Simulation summary

Calculations on a hexagonal C (0001) contact on SnSe (100) [Pnma] with r2SCAN+rVV10 with HSE06 band edges (remark: this method failed a lab check: a barrier's change between two metals on one substrate) yield an electron Schottky barrier of 0.660 eV and a hole Schottky barrier of 0.323 eV.